Computed values

RPBE//rev-vdW-DF2 predicts that atomic H adsorbed on Si-terminated tetragonal WSi2(112) precovered with 6.4 CH per nm² (1.24 nm² cell) (remark: the same calculation in rev-vdW-DF2 missed its lab check on clean surfaces; the surface itself rearranges) has a formation energy relative to H$_2$(g) of -0.33 eV and an adsorption energy penalty vs. the clean surface (positive = weaker binding) of 0.19 eV.

DFT-PBEsol predicts that polar Pca2₁ HfO$_2$ containing Tb on 12.5% of cation sites together with compensating O-site vacancies on 3.12% of O sites (stress-free, one quasi-random Hf28Tb4O62 cell, uniform polarization reversal with the polar and spacer layers swapping roles) (remark: the same calculation in r2SCAN+rVV10 missed its lab check; real films switch at far lower fields) has an intrinsic E$_c$ from the steepest slope of the path (forward) of 9.0 MV/cm and an E$_c$,int from the path's maximum slope, backward direction of 2.4 MV/cm.

DD-RSH-CAM predicts that Bi on As's site in Al2SbAs in P-4m2 (an ordered alloy) has a sole stable charge state of 0.00 e.

r²SCAN+rVV10 gives the removal of one surface atom as ZnF2(g) on HF/a-InGaZnO$_4$ (coverage 3.4 nm⁻², clean starting surface) (1.16 nm² cell) (remark: not checked against measurements; a rebuilt layer, which a real surface needn't reach; an upper bound; one patch of a glass that a learned potential made) an energy cost of removal at the easiest site found, with any ligands abstracted from the surface of 4.20 eV.

hybrid DFT (HSE06) predicts that an interfacial N dangling bond backed by two Al and one Ga, with H added, in Si$_3$N$_4$ on the polar faces of Al$_{0.25}$Ga$_{0.75}$N (1.0 Å into the Al0.25Ga0.75N from interface 2, the N face, (000-1), of Al0.25Ga0.75N against Si3N4) (remark: one site in one model; shallow levels aren't counted; a lower structure may be missing) has an equilibrium defect charge state across the full band gap of Al$_{0.25}$Ga$_{0.75}$N of 0.00 e.

HISS predicts that a vacant Si site near the SiO$_2$/Si(001) interface (structural model 2) (2.7 Å into the Si from interface 1) (remark: one site in one model; one charge is only metastable; includes a wider rearrangement of the stack; the same calculation in HSE06 missed its lab check) has a thermodynamic transition level ε(-1/-2) relative to the Si valence band maximum of 1.51 eV.

G0W0@ωB97X-D3(BJ)//ωB97X-D3(BJ) predicts that gaseous Si(OEt)3 (name: triethoxosilicon) (remark: not checked against measurements) has a binding energy of occupied level 13, counted from the highest, with levels of like energy grouped of 16.3 eV, a binding energy of occupied level 14, counted from the highest, with levels of like energy grouped of 16.7 eV, a binding energy of occupied level 15, counted from the highest, with levels of like energy grouped of 16.8 eV, a binding energy of occupied level 16, counted from the highest, with levels of like energy grouped of 17.9 eV, a binding energy of occupied level 17, counted from the highest, with levels of like energy grouped of 20.5 eV and a binding energy of occupied level 18, counted from the highest, with levels of like energy grouped of 20.8 eV.

LAK with a full core hole on r²SCAN geometries predicts that the O atom (of those within 4 Å) whose 1s level changes most at an O vacancy (charge +2) in amorphous In-Ga-Zn-O (In:Ga:Zn = 2:1:2) (remark: such values missed their lab check; a learned potential made the glass; some sites include a lasting rearrangement of the glass) has a site-averaged oxygen K-edge X-ray absorption onset for the 3 atoms bound to 2 indium and 2 zinc (taken at 0.25 Mb after 1 eV broadening and calibration to the experimental peak of ZnO) of 531.36 eV, a site-averaged oxygen K-edge X-ray absorption onset for the 3 atoms bound to 3 indium and 1 zinc (taken at 0.25 Mb after 1 eV broadening and calibration to the experimental peak of ZnO) of 531.63 eV, an onset energy E$_{onset}$ of the O K absorption edge at 0.25 Mb (average of the 4 sites with a first coordination shell of 1 In, 1 Ga and 1 Zn, 1 eV broadening, calibrated against the measured ZnO peak) of 531.64 eV, an E$_{centroid}$ (O K-edge XAS, 528–548 eV, 1 eV broadening, calibrated to expt. ZnO peak, avg. of 31 sites) of 538.39 eV, a normalized first moment of the O K-edge XAS over 528–548 eV (1 eV broadening, energy axis aligned to the experimental ZnO peak, lowest of 31 sites) of 537.99 eV and a spectral centre of mass of the O K-edge absorption (528 to 548 eV, 1 eV smearing, calibrated using the measured peak of ZnO, maximum among 31 sites) of 538.97 eV.

r²SCAN+rVV10 predicts that the reaction O-H* + Ta(NMe2)5 → O-Ta(NMe2)4* + HNMe2 (first ligand exchange) on a-SiO$_2$ (4.1 OH/nm²) (1.45 nm² cell) (remark: one patch of a glass that a learned potential made) has a TS bond length of the new H-N bond of 1.36 angstrom, a TS bond length of the new Ta-O bond of 3.25 angstrom, a TS bond length of the scissile O-H bond of 1.14 angstrom, a TS bond length of the scissile Ta-N bond of 2.19 angstrom and a lower limit of the transition-state imaginary vibrational frequency of 390 cm^-1.

r²SCAN ΔSCF on r²SCAN+rVV10 geometries gives an N atom (bonded to 2 C and Hf, and to Hf of the surface; one of 2 alike) of intact adsorbed Hf(NMe2)4 on hydroxylated m-HfO$_2$(001) slab with 7.6 bridge-bonded OH per nm² of surface (coverage 0.95 per nm²) (remark: not checked against measurements; at best metastable, as a reacted form is lower) a N 1s core-level shift with respect to N bound to 2 C and Hf in gas-phase Hf(NMe2)4 of -0.31 eV, a N 1s core-level shift in the initial-state approximation, referenced to N bonded to 2 C and Hf in gas-phase Hf[N(CH3)2]4 of 0.84 eV and an electronic relaxation contribution to the nitrogen 1s core-electron binding energy shift relative to N bound to 2 C and Hf in gas-phase Hf[N(CH3)2]4 of -1.15 eV.

HSE06 ΔSCF on r²SCAN+rVV10 geometries predicts that a surface Zr atom (bonded to 4 O, and to Cl of the adsorbate; 0.9 Å below the adsorbate-free surface's top heavy atom) beside reacted SiMe3Cl (split into C3H9Si (on O) and Cl (on Zr)) on clean m-ZrO$_2$(001) (coverage 0.93 per nm²) (remark: its lab check passed, but had no case like this; the surface is metastable, as it has a lower form; other products may be lower; less sure for a transition metal in a compound) has a zirconium 3d5/2 core-electron binding energy shift (ΔCEBE) from the same level in the substrate of -0.05 eV.

DFT (r2SCAN) gives an O atom (bonded to 4 In; 2.67 Å from the defect) at an O vacancy (charge 0; the missing O was bonded to 3 In; nearest metals In at 2.3 Å, In at 2.3 Å, In at 2.4 Å, In at 2.8 Å and In at 3.2 Å) in indium zinc oxide (amorphous, 5 In per 1 Zn) (remark: such values missed their lab check; a learned potential made the glass) a C_Q(¹⁷O) of 3.55 MHz and an electric field gradient asymmetry parameter of 0.72.

LAK on r²SCAN geometries predicts that an H atom (neighbours Ga at 1.66 Å (which has 3 O), Zn at 1.96 Å (4 O), In at 2.43 Å (5 O); nearest O at 2.54 and 2.58 Å) at an O vacancy holding one H (charge +1; as H on metal; the missing O was bonded to 2 In, 1 Ga and 1 Zn; nearest metals Ga at 1.9 Å, Zn at 2.1 Å, In at 2.3 Å, In at 2.7 Å and In at 3.2 Å) in amorphous In-Ga-Zn-O (In:Ga:Zn = 3:2:1) (remark: such values missed their lab check, which had only other elements; a learned potential made the glass) has a ²H quadrupolar coupling constant (C_Q) of 0.062 MHz and an electric field gradient asymmetry parameter of 0.31.

HSE06 at r²SCAN's lattice predicts that an Al substitutional on Ge complexed with a N substitutional on O in rutile GeO$_2$ (charge +4, C1 symmetry) (remark: the defect has a further local mode, which wasn't calculated; further local modes may be missing) has a mean separation of the defect's nitrogen atom from 2 neighbouring oxygen atoms of 1.250 angstrom and a mean separation of the defect's aluminum atom from 3 neighbouring oxygen atoms of 1.733 angstrom.

hybrid DFT (HSE06) predicts that a regular Si-O bond near the interface of SiO2 on the polar faces of 4H-SiC (model 4) (1.4 Å into the amorphous SiO2 from interface 1, the Si face, (0001), of 4H-SiC against SiO2, total charge 0, reaction: Si-O + H2 → Si-H + H-O) (remark: one path at one site in one model; not checked against measurements) has an E$_{IS}$ relative to neutral site + H$_2$(g) of 0.05 eV, an energy of the transition state with respect to the neutral site plus free H$_2$ of 2.37 eV and an energy of the final state with respect to the neutral site plus free H$_2$ of 1.43 eV.

PBE0-D3(BJ)/SMD//B3LYP-D4 predicts that the aqueous cleavage of the Hf-O bond of Hf(OH)3-OY(OH)2(H2O) (a cluster model of doped or mixed HfO2) by acid hydrolysis with H3O⁺ (3 further explicit waters, etchant at 1 mol/L, hydrolysis) (remark: this method missed its lab check; the metal has fewer neighbors than in many solids, so may react far more easily than its film; the metal may hold too few waters; ωB97M-V's barriers on metals are below measured ones; forms with a further bridge, which can be much lower, were left out) has a Gibbs free energy of activation ΔG‡ at 25 °C for the greatest climb from the reactants or any previously reached minimum of 40.5 kJ mol⁻¹ and a per-bond log10 TST rate (rate in s⁻¹) for 1 M etchant at T = 25 °C of 5.7.

PBEsol ΔSCF on r²SCAN+rVV10 geometries predicts that a surface In atom (bonded to 5 O, and to I of the adsorbate; 1.0 Å below the adsorbate-free surface's top heavy atom) beside reacted SiH2I2 (split into H2ISi (on O) and I (on In)) on bare bixbyite In2O3(111) (coverage 0.56 per nm²) (remark: its lab check passed, but had no case like this; its calibration, in a metal, may not carry over; other products may be lower) has an In 3d5/2 BE (vs. E$_{vac}$ of the adsorbate-free surface, one-point calibration to experiment) of 449.47 eV.

DD-PBE0 on HSE06 geometries predicts that a Mg substitutional on Si complexed with a Mg substitutional on Si in 4H-SiC in P6$_3$mc (4H polytype, charge 0, spin 2, on the hexagonal site of Si and the quasi-cubic site of Si, about C1 symmetry, nucleus: Si with 4 C at 1.84 to 1.88 Å, 3.89 Å from the atom with the most spin) (remark: a state with opposed spins is lower; the ground state is unsure; the isotropic part lacks core polarization) has a ²⁹Si isotropic hyperfine coupling constant of 11.6 MHz and a ²⁹Si dipolar hyperfine coupling T (A∥ = a$_{iso}$ + 2T) of 0.21 MHz.

r²SCAN+rVV10 gives polar orthorhombic (Pca21) ZrO2 with Ga on 6.25% of the cation sites and compensating vacancies on 1.56% of the O sites ((001) film at +2% biaxial strain, one quasi-random Zr30Ga2O63 cell, uniform polarization reversal with oxygen crossing the cation planes, through Pbcm) (remark: this method missed its lab check; real films switch at far lower fields) an intrinsic E$_c$ from the steepest slope of the path (forward) of 15.8 MV/cm and an E$_c$,int from the path's maximum slope, backward direction of 13.9 MV/cm.

transition-state theory on r²SCAN+rVV10 with PBEsol's prefactor gives a manganese adatom on tungsten (211) (remark: this method missed its lab check on barriers; the slab's magnetism may be an artefact) a hop frequency per pathway in the second easiest direction at 25 °C of 4.2e-11 s⁻¹, a hop frequency per pathway in the second easiest direction at 100 °C of 1.8e-06 s⁻¹, a hop frequency per pathway in the second easiest direction at 250 °C of 0.33 s⁻¹ and a hop frequency per pathway in the second easiest direction at 400 °C of 280 s⁻¹.

a collision-limit estimate on CCSD(T)//PBE0-D3(BJ) predicts that the gas-phase reaction TiCp(OMe)3 → Ti(OMe)3 + Cp (remark: not checked against measurements) has an upper limit of log10 k∞ (k∞ in s⁻¹) at 200 °C of -12.7, an upper limit of log10 k∞ (k∞ in s⁻¹) at 300 °C of -6.8 and an upper limit of log10 k∞ (k∞ in s⁻¹) at 400 °C of -2.7.

r²SCAN ΔSCF on r²SCAN+rVV10 geometries predicts that an O atom (in CO; bonded to C; one of 2 alike) of the adsorbed product of the step W(CO)5* → W(CO)4* + CO* (earlier: W(CO)6 dissociates at its bond to CO) on bare Cu(111) (coverage 1.14 per nm²) (remark: its lab check passed, but had no case like this; the product may have lower forms) has a BE(O 1s) relative to the Fermi edge with single-line experimental calibration of 531.35 eV.

r²SCAN with a full core hole gives an O atom (of a hydroxyl; neighbours In at 2.12 Å (which has 6 O), In at 2.14 Å (6 O); H at 0.978 Å; 0.98 Å from the defect) at interstitial H (charge +1; as a hydroxyl; nearest metals Zn at 2.3 Å, In at 2.5 Å, In at 2.6 Å, In at 2.8 Å and In at 2.9 Å) in amorphous In-Zn oxide (In:Zn = 1:2) (1 eV broadening, energy scale calibrated to ZnO's measured peak) (remark: not checked against measurements; a learned potential made the glass) an O K-edge XANES peak height (absolute cross section, peak 1 of 4) of 0.68 Mb, an O K-edge XANES peak height (absolute cross section, 2nd of 4 peaks) of 0.96 Mb, an O K-edge XANES peak cross-section (peak 3 of 4) of 1.00 Mb and an O K-edge absorption cross section at the 4th of 4 peaks of 1.06 Mb.

rev-vdW-DF2//r²SCAN+rVV10 gives the reaction HCl(g) → Cl(surface) + 1/2 H2(g) on initially bare Ru(10-10), after adsorbing 1.1 Cl per nm² (0.92 nm² cell) (remark: r2SCAN+rVV10 missed its lab check; its electronic state is in doubt; r2SCAN+rVV10's magnetism here may be an artefact) a mean energy of reaction for building up this coverage from zero of -1.76 eV.

RPBE predicts that diffusion of the pair of substitutional Al and a vacancy on Ta sites in bulk WC-type TaN (remark: not checked against measurements; not relaxed in its magnetic state) has a migration barrier E$_m$ of 3.16 eV.

hybrid DFT (HSE06) predicts that amorphous gallium zinc oxide (Ga:Zn = 1:2 in atomic ratio) with interstitial fluorine (at a site where it rests at charge -1 as a fluoride ion, with F bonded to Ga at 1.96 Å, Zn at 2.05 Å, Zn at 2.42 Å, Fermi level at the conduction band minimum, against ½F2) (remark: a learned potential made the glass; not checked against measurements; one site in one model) has a formation energy in charge state -1 of -3.22 eV.

PBEsol on r²SCAN+rVV10 geometries gives a shorted metal-ferroelectric-metal structure of Pca2_1 Hf$_{0.5}$Zr$_{0.5}$O$_2$(001) with W(110) as top and bottom electrodes (8 cation planes thick, ordered alloy, bcc W strained to fit the film, abrupt single-domain model, polarization counted from cubic fluorite, with Pt in place of the metal of the electrode's first plane at its top interface, polarized toward the top interface) (remark: the same calculation in HSE06 missed its lab check; an electrode reconstructed) a Schottky barrier for electrons Φ$_{Bn}$ (P away from the contact) of 1.48 eV, an electron barrier height for polarization directed toward the interface of 2.79 eV, a hole SBH at the interface on the tail side of the polarization vector of 2.61 eV and a hole SBH at the interface on the head side of the polarization vector of 1.30 eV.

one-shot HSE06 on r²SCAN+rVV10 orbitals and geometries predicts that a substrate-free film of 10 cation planes cut parallel to (110) from a halite-type AlN crystal (Fm-3m) (2×2 cell, with 2 H2O taken up on each face per 46 Å² cell) (remark: this method missed its lab check; sensitive to the arrangement of H; the k-mesh can miss a band edge) has an ionisation potential from the bulk valence band maximum averaged over the two faces of 4.46 eV.

DFT (r2SCAN) gives an O atom (bonded to 2 In and 1 Ga; 3.49 Å from the defect) at an O vacancy holding one H (charge -1; as H on metal; the missing O was bonded to 4 In; nearest metals In at 2.0 Å, In at 2.2 Å, In at 2.4 Å, In at 2.6 Å and Ga at 3.4 Å) in amorphous In-Ga oxide (In:Ga = 2:1) (remark: such values missed their lab check; a learned potential made the glass; it may ionize in a larger cell; metals trap two of the electrons, and in HSE06 such forms are almost never as stable as charge +1; includes a lasting rearrangement of the glass) a C_Q(¹⁷O) of 3.42 MHz and an electric field gradient asymmetry parameter of 0.69.

transition-state theory on r²SCAN+rVV10 gives one Kr atom in amorphous TiSi2O6 (at one cell's bottleneck, in a ring of 4 Ti, 4 Si and 8 O atoms, centred 1.81 Å from the nearest atom of the undisturbed glass, closest contact Kr to O 2.78 Å) (remark: not checked against measurements; a learned potential made the glass; bonds of the glass change; uncertain by an order of magnitude or more; a real film may be far more permeable) a log₁₀[P/(mol m⁻¹ s⁻¹ Pa⁻¹)] (that cell, dilute gas, 25 °C) of -48.6, a log₁₀[P/(mol m⁻¹ s⁻¹ Pa⁻¹)] (that cell, dilute gas, 200 °C) of -35.9, a log₁₀[P/(mol m⁻¹ s⁻¹ Pa⁻¹)] (that cell, dilute gas, 400 °C) of -29.5 and a log₁₀[P/(mol m⁻¹ s⁻¹ Pa⁻¹)] (that cell, dilute gas, 900 °C) of -23.0.

RPBE//rev-vdW-DF2 gives H–H bond breaking (H$_2$* → 2 H*) on Mo(321) at an acac precoverage of 2.4 per nm² (1.67 nm² cell, acac: acetylacetonate) (remark: it may split as it lands) a transition-state energy relative to the adsorbed reactant of 0.07 eV.

BEEF-vdW on rev-vdW-DF2 geometries predicts that an ordered monolayer of the carboxylic acid C13H26O2 (R-COOH → RCOO* + H*, R = dodecyl, H* on a surface anion) on bare rutile TiO$_2$(110) (remark: not checked against measurements; sensitive to the slab's thickness; a small difference, which magnifies errors) has a grafting energy per additional molecule between grafting densities of 2.61 and 3.49 nm⁻² (negative = favourable) of -2.1 eV.